- (0001)-oriented α-Al₂O₃ with a hydroxylated surface (15.3 bridging OH sites/nm²), band of the antisymmetric C-H stretch of CH3 bonded to Si (4 modes per cell) at the reacting site before the step O-H* + O-SiMe2(NMe2)* → (O)2SiMe2* + HNMe2 (earlier: SiMe2(NMe2)2 binds at O-H and loses NMe2 as HNMe2), 1.4 nm² cell: r²SCAN+rVV10 (remark: not checked against measurements) surface-normal component of the infrared intensity per cell 11 km/mol
- 4H-carborundum, defect pair of the fluorine interstitial and vanadium substituting for silicon, 4H polytype, charge -2, spin 1, on the hexagonal site of Si, about Cs symmetry, nucleus: C with 3 Si at 1.81 to 1.88 Å and 1 V at 2.08 Å, 2.08 Å from the atom with the most spin, mean of 3 alike: r²SCAN on HSE06 geometries atomic spin population (Voronoi partitioning) -0.012 electrons
- surface reaction WOCl₄(a) → WOCl₃(a) + Cl(a) on the Si termination of tetragonal WSi₂(112) in the presence of 6.4 preadsorbed Cl atoms per nm², 1.24 nm² cell: RPBE//rev-vdW-DF2 (remark: the surface itself rearranges; the layer has a lower arrangement that the search missed; may include a further rebuilding of the surface; only an estimate, as no saddle converged; the reactant is unbound in this method, so this means little) transition-state energy relative to the adsorbed reactant 0.84 eV
- TaSi2 (P6222), free-standing 1.13 nm thick (10-11) film, 29 atomic layers, both faces Si-terminated and cut 0.67 Å above the next Si layer, 300 K, current along [11-2-3]: PBEsol + non-self-consistent spin-orbit coupling on rescaled r²SCAN geometries (remark: not checked against measurements) ballistic conductance per unit width for a Fermi level shift of -0.2 eV 3.72 G₀/nm, ballistic conductance per unit width for a Fermi level shift of -0.1 eV 3.68 G₀/nm, ballistic conductance per unit width for a Fermi level shift of +0.1 eV 3.00 G₀/nm, ballistic conductance per unit width for a Fermi level shift of +0.2 eV 2.68 G₀/nm
- bare rhodium (111) substrate, band of the Ti-Cl stretch of Cl bonded to Ti (one mode per cell) at the reacting site after the step TiCl4 → TiCl3* + Cl*, 1.0 nm² cell: r²SCAN+rVV10 (remark: not checked against measurements; the product may have lower forms) surface-normal component of the infrared intensity per cell 30 km/mol
- reaction Sc(MeCp)3(g) + SiH2Cl2(g) → ScSi(s) + 3 cyclo[C(CH2)CHCHCHCH](g) + 3/2 H2(g) + 2 HCl(g): optB88-vdW//rev-vdW-DF2 (remark: this method missed its lab check, putting depositions too far uphill) electronic energy of reaction 7.13 eV, Gibbs free energy change at 200 °C for gaseous reactants and products each at 1 bar 3.61 eV, Gibbs free energy change at 300 °C for gaseous reactants and products each at 1 bar 2.99 eV, Gibbs free energy change at 400 °C for gaseous reactants and products each at 1 bar 2.37 eV
- Li-doped monoclinic HfO₂ (P21/c) with Li on 6.25% of cation sites and charge-compensating vacancies on 4.69% of O sites, stress-free, one quasi-random Hf30Li2O61 cell: HSE (remark: not checked against measurements) theoretical bandgap (counting any defect levels) 5.34 eV
- hexagonal cadmium(II) selenide, Pb_Cd defect, with the pure elements as reservoirs: rev-vdW-DF2 with HSE06 band edges (remark: not checked against measurements) energy of defect formation with the Fermi level at the gap centre 0.94 eV, q minimizing the formation energy E_f(q) at EF = Eg/2 above the VBM 0.00 e
- the gas-phase dissociation CoCp(CO)(thf) → Co(CO)(thf) + Cp, thf: tetrahydrofuran: PBE0-D3(BJ)//ωB97X-D3(BJ) (remark: not checked against measurements; a ground state's spin is unsure) 0 K bond dissociation energy 3.01 eV
- monoclinic gallia, Zn_Ga-Cl_O complex, charge +1, spin 1/2, on the Ga site with 4 O at a mean 1.84 Å and the O site with 3 Ga at a mean 1.91 Å, about C1 symmetry, nucleus: Ga with 6 O at 1.92 to 2.08 Å, 2.01 Å from the atom with the most spin: DD-PBE0 on HSE06 geometries ⁶⁹Ga quadrupole coupling constant 10.6 MHz, atomic spin population (Voronoi partitioning) -0.005 electrons
- rutile tin(IV) oxide, C_O defect, net spin 0 μB at charge +6 and 1 μB at charge +5: HISS (remark: it has rearranged away from the named sites; the same atoms are lower as another defect; one charge is never the lowest (negative U); an unsure charge correction; such values missed their lab check) Franck–Condon shift dFC in charge state +6, from the geometry of charge state +5 1.10 eV, Huang–Rhys factor for lattice relaxation after the charge-state change +5 → +6, evaluated in charge state +6 38, effective phonon energy at charge +6, +6/+5 configuration coordinate 24 meV, effective phonon energy at charge +5, +6/+5 configuration coordinate 22 meV, 0 K emission peak width (FWHM) for capture of a VBM hole by the +5 charge state 0.49 eV
- H-covered Si₀.₅Ge₀.₅(100) surface (2×1, 1 H on each dimer atom), etch step (*Si)2GeH2 → the surface without it + GeH2(g) (GeH2 leaving; once the site has reacted with 1 H2), at the Ge that starts bonded to H at 1.53, H at 1.54, Si at 2.39 and Si at 2.40 Å, whose 2.40 Å bond breaks, whose 2.39 Å bond breaks, 1.22 nm² cell: HSE06-D3(BJ)//r²SCAN+rVV10 with a ωB97M-V cluster correction (remark: r2SCAN+rVV10 missed its lab check on desorption; one random arrangement of the alloy) rxn energy (to sep. products) 4.46 eV
- MgO (Fm-3m), Co migration by the interstitial mechanism, path: the lowest for long-range travel, charge +1: HSE (remark: a rival form or path lies close; not checked against measurements) migration volume ΔVm = ∂Em/∂P 0.6 Å3
- SiO₂(101) (α-cristobalite, 4.9 single silanols/nm²), reaction O-Ta(NMe2)4* + OH → O-Ta(NMe2)3(NMeCH2)* + H2O (hydrogen abstraction by a radical; following O-H* + Ta(NMe2)5 → O-Ta(NMe2)4* + HNMe2; the grafted Ta is bonded to one O of the surface), 1.63 nm² cell: r²SCAN+rVV10 ZPE contribution to ΔE_rxn (separated products relative to separated reactants) 0.00 eV
- perovskite polymorph of KTaO₃, (110) film at +2% biaxial strain, space group Cmm2, pseudocubic axes a ≤ b: GGA-PBEsol (remark: not checked against measurements) lattice parameter along the a axis 3.999 Å, b 4.000 Å, c 4.066 Å, cell volume divided by the number of formula units 65.01 Å3, mean interoctahedral B–X–B bond angle 176.0 degrees, maximum angular distortion of the unit cell from 90° 1.9 degrees
- (0001) surface of LaF₃, reaction La* + 3 F* + 2 CH3SH(g) → La vacancy + LaF(SCH3)2(g) + 2 HF(g) at a top La atom (originally bonded to 9 F), 1.33 nm² cell: r²SCAN+rVV10 (remark: this method missed its lab check on which materials etch) overall energy of reaction per atom etched 8.14 eV